Calculated properties

I_N defect in a freestanding h-BN monolayer was studied in DFT-HSE06 (remark: such values missed their lab check), where its transition level ε(+/2+) measured from the VBM equals -0.55 eV, its position of the +2/+1 defect transition level relative to E_vac equals -7.11 eV, its transition level ε(0/+) measured from the VBM equals 0.22 eV, its position of the +1/0 defect transition level relative to E_vac equals -6.35 eV, its acceptor ionization energy (-/0) equals 5.23 eV and its position of the 0/-1 defect transition level relative to E_vac equals -1.34 eV. gaseous MeSO3H⁻ (doublet, in loosely held pieces, anion of: methanesulfonic acid) was studied in ωB97X-D3(BJ), where its zero-point energy equals 1.434 eV. NH2 adsorbed on Al/Co-terminated CoAl(110) (0.91 nm² cell) was studied in RPBE//rev-vdW-DF2 (remark: not checked against measurements), where its adsorbate formation energy averaged over the layer, 1.1 nm⁻², with chemical potentials set by NH3(g) and H2(g) equals -0.11 eV, its adsorbate formation energy averaged over the layer, 4.4 nm⁻², with chemical potentials set by NH3(g) and H2(g) equals -0.03 eV, its adsorbate formation energy averaged over the layer, 8.8 nm⁻², with chemical potentials set by NH3(g) and H2(g) equals 0.05 eV, its adsorbate formation energy averaged over the layer, 9.9 nm⁻², with chemical potentials set by NH3(g) and H2(g) equals 0.17 eV, its adsorbate formation energy averaged over the layer, 11.0 nm⁻², with chemical potentials set by NH3(g) and H2(g) equals 0.27 eV and its adsorbate formation energy averaged over the layer, 13.2 nm⁻², with chemical potentials set by NH3(g) and H2(g) equals 0.57 eV. Within harmonic transition-state theory on optB88-vdW//rev-vdW-DF2, the reaction Ru(acac)(CO)* → Ru(CO)* + acac* on Al-terminated RuAl(100) (acac: acetylacetonate) (remark: the same calculation in rev-vdW-DF2 missed its lab check on barriers) is found to have a log10 k_fwd (s⁻¹) at 200 °C of 10.3, a log10 k_fwd (s⁻¹) at 300 °C of 11.1, a log10 k_fwd (s⁻¹) at 400 °C of 11.6 and a log10 of the reverse rate coefficient in s⁻¹ per surface site at 300 °C, for unit coverages of the reacting species of 13.1. Within transition-state theory on optB88-vdW//r²SCAN+rVV10, the reaction O-[C3H9Si]* + MoF6 → O-MoF5* + [C3H9Si]F at a full inhibitor layer of (dimethylamino)trimethylsilane (bound by SiMe3(NMe2) + H* → SiC3H9* + C2H7N; 2.8 per nm²), less one molecule per cell, on amorphous SiO2 with 4.1 OH/nm² (1.45 nm² cell, gas at 10 Pa) (remark: not checked against measurements; an unconfirmed saddle; one patch of a glass that a learned potential made; the separated products may be too high; the slab has a lower form; with estimated vibrations) is found to have a log₁₀ of the net reaction rate per surface site (s⁻¹) at 250 °C, side reactions ignored of -11.7, a log₁₀ of the net reaction rate per surface site (s⁻¹) at 400 °C, side reactions ignored of -9.1 and a log₁₀ of the net reaction rate per surface site (s⁻¹) at 550 °C, side reactions ignored of -7.5. Within rev-vdW-DF2//r²SCAN+rVV10, AlMe3 adsorbed on Si(111), with one H on each top Si atom (coverage 0.87 per nm², intact) (remark: not checked against measurements) is found to have an Ead with ½ E(Al2Me6) as the gas-phase reference of 0.02 eV. the aqueous cleavage of the Ga-O bond of GaF2(H2O)-OGa(OH)2(H2O) (a cluster model of Ga2O3) by H2O2 (keeping its O-O bond) (3 further explicit waters, etchant at 1 mol/L, a path on which the metal first binds the new group) was studied in PBE0-D3(BJ)/SMD//B3LYP-D4 (remark: this method missed its lab check; includes the metal's uptake of water; the metal may hold too few waters; forms with a further bridge, which can be much lower, were left out), where its Gibbs energy change ΔG for forming the prereaction complex from the separated reactants at 25 °C equals -15.6 kJ/mol, its free energy of the Ga–O bond-forming transition state TS1 relative to the isolated reactants at 25 °C equals 5.1 kJ/mol, its ΔG of the intermediate vs. separated reactants (bond intact, new ligand other than H2O on the metal, 25 °C) equals -2.9 kJ/mol, its free energy of the second transition state (Ga–O bond breaking) relative to the isolated reactants at 25 °C equals 34.4 kJ/mol and its G(product complex) − G(separated reactants) at 25 °C equals 11.8 kJ/mol. Within DFT-PBEsol, randomly placed interstitial C atoms in CuAl2 in I4/mcm (2.9 per 100 lattice sites) is found to have a typical nearest-neighbor distance d(C–C) of 5.36 Å, a typical distance d(C–Cu) to the closest Cu atom of 2.91 Å, a typical distance d(C–Al) to the closest Al atom of 1.95 Å, a typical nearest-neighbor distance d(Cu–Cu) of 2.42 Å, a typical distance d(Cu–Al) to the closest Al atom of 2.53 Å and a typical nearest-neighbor distance d(Al–Al) of 2.71 Å. Within LC-ωPBE-D3(BJ)/SMD//B3LYP-D4, the transformation of Si(OH)3(OSiF2(OH)) into SiF2(OH)2 and Si(OH)4 by reaction with H2O under aqueous conditions (undissociated molecules at 1 mol/L in pure water, no explicit solvent) (remark: checked against only a few measurements) is found to have a Gibbs free energy of reaction at 25 °C of -0.9 kJ/mol. hexagonal ZnO (P63mc) with H substituting for 2.78% of the O atoms (1.2×10²¹ cm⁻³) (periodic array of neutral dopants, at the undoped r2SCAN lattice, site symmetry 3m, no spin-orbit coupling) was studied in LAK on r²SCAN geometries (remark: the same calculation in HSE06 missed its lab check; another form is close in energy, and other methods may prefer it), where its calculated energy gap change of the dopant-free host with an equal number of excess electrons in a homogeneous neutralizing background equals -0.009 eV, its increase in the optical gap ΔEg,opt (undoped host, equal electron density in jellium) equals 1.313 eV, its electron effective mass from the plasma frequency (undoped host in jellium, same n) equals 0.469 m_0 and its unscreened free-carrier plasma energy of the undoped crystal with as many electrons and a uniform neutralising background equals 1.86 eV. fcc Ir(100) roughened by a compact island of about half a monolayer of its own atoms (118 Å² surface cell) was studied in PBEsol+SOC + Boltzmann transport (remark: the same calculation in r2SCAN missed its lab check), where its surface diffuseness 1 − p (0 = fully specular) equals 0.790 and its Δρ·d per surface, thick-film limit equals 6.07 μΩ cm nm. A surface Ti atom (bonded to 5 N, and to Cl of the adsorbate; 0.1 Å below the adsorbate-free surface's top heavy atom; one of 2 alike) beside reacted SiH2Cl2 (split into ClH2Si (on Ti) and Cl (on Ti)) on clean TiN(100) slab (coverage 0.86 per nm²) was studied in r²SCAN+rVV10 (remark: other products may be lower), where its smallest bond length d(Ti–N) equals 2.08 Å, its maximum Ti–N bond length equals 2.13 Å and its titanium–chlorine bond distance to the adsorbate equals 2.60 Å. Within r²SCAN+rVV10, the band of the twist of SiH2 bonded to Ge and Si (mixed with the rock of SiH3 bonded to Si; wag of SiH2 bonded to Ge and Si; one mode per cell) at the reacting site after the step Si2H6(g) → Si2H5* + H* (at neighbouring atoms of two dimers in one row (bare Ge and bare Ge)) on clean Ge(001)-2×1 (2.6 nm² cell) (remark: the product may have lower forms) is found to have a wave number (harmonic) of 672 cm-1 and a harmonic frequency ω of the deuterated analog (D for H) of 491 cm-1. An interstitial H atom (H_{i}) in AlAs (aluminum arsenide) (in its lowest form at each charge) was studied in DD-r²SCAN (remark: not checked against measurements), where its relaxation volume for q = -1, EF at the VBM equals 0.6 Å3, its relaxation volume of the defect with charge -1, electron chemical potential at the CBM equals 3.6 Å3, its minimum dE_f/dε over defect orientations for biaxial tensile strain in the (001) plane, q = -1, EF at the VBM equals -11 meV/%, its maximum dE_f/dε over defect orientations for biaxial tensile strain in the (001) plane, q = -1, EF at the VBM equals 12 meV/%, its lowest slope of formation energy vs. tensile strain among defect orientations, uniaxial stress along [110], charge -1, Fermi level at the valence band maximum equals -16 meV/% and its strain coefficient of the formation energy (tension positive) for uniaxial loading along [110] with free lateral relaxation, most positive over orientations, charge -1, Fermi level at EV equals 27 meV/%. One He atom in amorphous SiOCN containing 11 atomic percent hydrogen (modeled as Si40O40N18C10H14) (at one cell's bottleneck, in a ring of 9 Si, 6 N and 3 O atoms, centred 1.66 Å from the nearest atom of the undisturbed glass, closest contact He to H 1.85 Å, at the transition state) was studied in r²SCAN+rVV10 (remark: the glass is a bond-switching model), where its highest harmonic normal-mode frequency of the gas species with the glass network fixed equals 410 cm-1 and its 2nd highest harmonic frequency of the guest (host atoms fixed) equals 250 cm-1. Within DFT-HSE06, a regular Al-O bond near the interface of amorphous Al2O3 on bixbyite In2O3(001) (2.0 Å into the amorphous Al2O3 from interface 2, total charge 0, reaction: Al-O + H2 → Al-H + H-O) (remark: one path at one site in one model; may include a change elsewhere in the stack; not checked against measurements) is found to have a barrier for the forward reaction of 0.32 eV, a reverse energy barrier of 0.61 eV and a reaction energy of -0.28 eV.